DFT results

At the r2SCAN+rVV10 level, Rb₂NaHoCl₆ (I4/m, #87) shows a formation energy from the elements of -2.49 eV per atom.
According to r²SCAN, CaScGe2 (P21/m) has a formation energy from the elements of -0.77 eV per atom.
According to r²SCAN, NdPt₂Ge₂ (P4/nmm, #129) has a formation energy from the elements of -1.00 eV per atom.
According to r²SCAN, VRe₂Si₂ (I4/mmm, #139) has a formation energy from the elements of -0.45 eV per atom.
According to r²SCAN, Pr2YPt2 (C2/m) has a formation energy from the elements of -1.04 eV per atom.
At the r²SCAN level, NaBa3SbO6 (R-3c) shows a formation energy from the elements of -2.52 eV per atom.
At the LDA level, Li₂SO₄ (I-42d, #122) shows a formation energy from the elements of -2.19 eV per atom. In experiments on Li2SO4 (P21/c), the formation enthalpy is -1424 kJ/mol (298 K).
At the r²SCAN level, Mg₂Hf₃Pd₂ (I4/mmm, #139) shows a formation energy from the elements of -0.44 eV per atom.
At the r²SCAN level, Rb₂Li₃InS₄ (P4₂/nnm, #134) shows a formation energy from the elements of -1.38 eV per atom.
According to r2SCAN+rVV10, diamond-cubic Ge (Fd-3m) has a formation energy from the elements of 0.00 eV per atom.
At the r²SCAN level, Mg₂SnO₄ (P4₁22, #91) shows a formation energy from the elements of -2.51 eV per atom.
At the PBE level, Cs₂W₃P₃ (P-6m2, #187) shows a formation energy from the elements of -0.30 eV per atom.
At the r²SCAN level, LaTaO2F4 (P63/m) shows a formation energy from the elements of -3.84 eV per atom.
At the r²SCAN level, YHfSi (I4/mmm, #139) shows a formation energy from the elements of -0.65 eV per atom.
According to rev-vdW-DF2, Na₂ZrBr₆ (R-3, #148) has a formation energy from the elements of -1.51 eV per atom.
At the r²SCAN level, AcScO₃ (Pnma, #62) shows a formation energy from the elements of -3.82 eV per atom.
At the r2SCAN+rVV10 level, CaBe2As2 (P-3m1) shows a formation energy from the elements of -0.77 eV per atom.
According to r²SCAN, Zr₆N₇ (C2/m, #12) has a formation energy from the elements of -1.72 eV per atom.
At the r2SCAN+rVV10 level, ZnTiSb₂O₆ (R3, #146) shows a formation energy from the elements of -2.02 eV per atom.
At the r²SCAN level, Na₃WO₄Cl (P2₁, #4) shows a formation energy from the elements of -2.24 eV per atom.
At the r²SCAN level, PrPt₄B (P6/mmm, #191) shows a formation energy from the elements of -0.85 eV per atom.
According to PBE, BaPt (Fm-3m) has a formation energy from the elements of -0.65 eV per atom.
According to r2SCAN+rVV10, Li₂OsO₅ (R32, #155) has a formation energy from the elements of -1.45 eV per atom.
According to r²SCAN, Ba₂EuO₃ (P-3m1, #164) has a formation energy from the elements of -2.82 eV per atom.
At the r²SCAN level, LuScAl₂O₆ (Pmn2₁, #31) shows a formation energy from the elements of -3.58 eV per atom.
According to r²SCAN, K₂MoO₄ (P2₁/c, #14) has a formation energy from the elements of -2.27 eV per atom. Experimentally, K2MoO4 (C2/m) has a formation enthalpy of -1498.7 kJ/mol (298 K).
At the r2SCAN+rVV10 level, LaPt₃B (P4mm, #99) shows a formation energy from the elements of -0.97 eV per atom.
According to r²SCAN, ZrSiS (P4/nmm, #129) has a formation energy from the elements of -1.36 eV per atom.
According to r2SCAN+rVV10, YAsSe (P4/nmm, #129) has a formation energy from the elements of -1.67 eV per atom.
At the r2SCAN+rVV10 level, Li3TaO4 (P2/c) shows a formation energy from the elements of -2.74 eV per atom.
At the r²SCAN level, Zr₃Ga₅ (Cmcm, #63) shows a formation energy from the elements of -0.67 eV per atom.
According to optB86b-vdW, Sc₂CI₂ (R-3m, #166) has a formation energy from the elements of -1.00 eV per atom.